Calculated properties

[rev-vdW-DF2] Br atom transfer from adsorbed SiH2Br2 to the Si-terminated NbSi2(10-12) surface, leaving SiH2Br* (remark: it probably has a faster way to split): transition-state Br–Si bond length for the bond being broken = 2.72 Å, imaginary frequency of the transition state (magnitude, rigid slab) = 90 cm-1, net Bader charge of the adsorbate at the transition state = -0.83 e, zero-point energy contribution to the forward activation barrier = -0.01 eV